Q: What does DFT (LDA) give for CrB-type YSi?
A: The DOS within ~0.2 eV of EF is 0.547 states/eV per atom and the Fermi velocity averaged over the Fermi surface is 4.241 10⁵ m/s.

Q: What does DFT (PBEsol) give for ZnMnTe2 (Cm)?
A: The average volume per atom is 28 Å³ per atom.